{"formula": "β-Si3N4(0001) with 6.0 NH2 and 6.0 NH per nm² after 4.0 NH2 per nm² were exchanged for Cl", "case": "one impact of a neutral 25 eV Ar atom, incident along the normal, aimed at a point 0.1 Å from the highest Si atom, on a line that passes 0.53 Å from H 0.8 Å above the top and 0.93 Å from N at the top, slab at 0 K", "xc": "r2SCAN molecular dynamics", "remark": "one trajectory, not a mean", "largest depth attained by Ar along the inward normal from the uppermost host atom (negative above it) [angstrom]": 0.15, "projectile–Cl distance of closest approach [angstrom]": 2.56, "projectile–H distance of closest approach [angstrom]": 1.49, "projectile–N distance of closest approach [angstrom]": 1.92, "projectile–Si distance of closest approach [angstrom]": 1.91}
{"formula": "aqueous [Hf(H3SiO4)2(H2O)6]²⁺", "case": "dodecahedral, singlet, ligand bound by 2 O, protonated at O ×6; ligand, in any protonation state: silicate", "xc": "ωB97M-V/SMD//B3LYP-D4 with no outer waters", "IAO charge on Hf [e]": 1.75, "average IAO charge per H3SiO4 ligand [e]": -0.46, "average intrinsic atomic orbital (IAO) charge per coordinated water molecule [e]": 0.19, "q_IAO(most positive H) [e]": 0.444}
{"formula": "reaction Hf(CH3O)(MeCp)2(CH3)(NH)* → Hf(CH3O)(MeCp)2(CH3)* + NH* on Hf/N-terminated HfN(100)", "xc": "optB88-vdW//rev-vdW-DF2", "remark": "this method puts whole depositions too far uphill", "energy of reaction with all species adsorbed separately [eV]": 0.30}
{"formula": "w-AlN", "case": "gallium at the aluminum position complexed with hydrogen at an interstitial site, charge -1, Cs symmetry, local vibrational mode: the 2nd highest of 3", "xc": "HSE06 at r2SCAN's lattice", "ω_harm [1/cm]": 1683}
{"formula": "antiparallel bilayer of MgBr2 on HfSe2 halfway between AbC AcB and AbC BaC stacking", "case": "stacking written from the bottom layer up, anion sites capitalized, lattice mismatch fully accommodated by strain", "xc": "HSE06-D3(BJ) on r2SCAN+rVV10 geometries", "remark": "not checked against measurements; sensitive to the layer spacing, which this method didn't relax", "total energy minus that of the AbC AcB-stacked structure [meV per unit cell]": 20.83}
{"formula": "the reaction SiH3Cl* → SiH2Cl* + H* on Si-terminated tetragonal MoSi2(112) precovered with 6.5 Br per nm²", "case": "1.24 nm² cell", "xc": "optB88-vdW//rev-vdW-DF2", "remark": "the same calculation in rev-vdW-DF2 missed its lab check on clean surfaces' barriers; the surface itself rearranges; the layer has a lower arrangement that the search missed; the barrier may be too high, as the path starts above the reactants' lowest state; the layer rearranges into a higher form than its reference, and a lower one may exist", "barrier height from the adsorbed reactant to the transition state [eV]": 1.10}
{"formula": "(110) rs-MgO/rs-ZnO SL", "case": "2 and 1 cation planes in turn, stress-free, space group Immm, pseudocubic axes a ≤ b, single domain at 0 K and fixed strain", "xc": "r2SCAN+rVV10 with PBEsol's Born charges and ε∞", "remark": "not checked against measurements; r2SCAN+rVV10 misses the rise in permittivity seen in real (Be,Mg)O films", "lowest principal static k-value": 12.2, "intermediate principal static relative permittivity": 12.4, "max. principal static k-value": 13.2}
{"formula": "Ti5Si3", "sg": "P6_3/mcm", "case": "vacancy-mediated cadmium diffusion, substitutional on the Ti site, paired with V_Ti", "xc": "PBEsol on r2SCAN geometries", "remark": "not checked against measurements; an upper bound; activation energies built on it missed their lab check", "activation energy for migration in the [001] direction [eV]": 2.75, "upper limit on the migration energy for diffusion in all three dimensions [eV]": 3.54, "highest transition-state energy among the impurity hops, referenced to the ground-state impurity–vacancy complex [eV]": 1.21}
{"formula": "Mg3CdTe4", "sg": "P-43m", "case": "Si on Cd's site, an ordered alloy", "xc": "DD-RSH-CAM", "no-phonon line energy for hole trapping by the defect in charge state 0 [eV]": 1.77, "lattice reorganization energy λ (h⁺ capture, initial q = 0) [eV]": 0.47, "avg. phonon energy (h⁺ capture at q = 0) [meV]": 19, "Huang–Rhys factor S (lower bound, hole capture, q = 0)": 24.3, "classical energy barrier for hole capture by multiphonon emission at charge 0 [eV]": 0.90, "emission maximum assuming radiative hole capture by a center of charge 0 [eV]": 1.30}
{"formula": "(-111)-oriented monoclinic ZrO2 with a bare surface", "case": "band of the Hf-O stretch of O bonded to Hf and two Zr (mixed with the skeletal bend at Zr bonded to seven O; one mode per cell) at the reacting site before the step HfCl3* → HfCl2* + Cl* (earlier: HfCl4 dissociates at its bond to Cl), 1.3 nm² surface cell", "xc": "PBEsol", "d_avg of the bonds involved in the stretching mode [angstrom]": 1.972}
{"formula": "Mg substituting for Si at the coincidence interface of Si-terminated CoSi2(111) with N-terminated WC-type TaN(0001)", "case": "one solute atom per 0.86 nm², matched at 7:12 surface cells, rotated by 10.9°, TaN strained by -2.2% and -2.2%", "xc": "r2SCAN", "remark": "not checked against measurements; an idealized interface, with no sites tried inside the TaN; a lower structure may exist; the clean interface may be only metastable", "minimum segregation energy over all sites, relative to a substitutional site in bulk CoSi2 (negative if bound) [eV]": -1.30}
{"formula": "bare (11-20) face of 4H-SiC", "case": "C atom (bonded to H, N and C, and to C of the surface; one of 2 alike) of intact adsorbed pyridine, at a coverage of 0.93/nm²", "xc": "r2SCAN+rVV10", "bond length d(C-H) [angstrom]": 1.10, "bond length d(C-N) [angstrom]": 1.48, "bond distance R(C–C) [angstrom]": 1.50, "bond distance r(C–C) to the surface [angstrom]": 1.61, "height above the topmost non-hydrogen atom of the adsorbate-free surface [angstrom]": 1.2}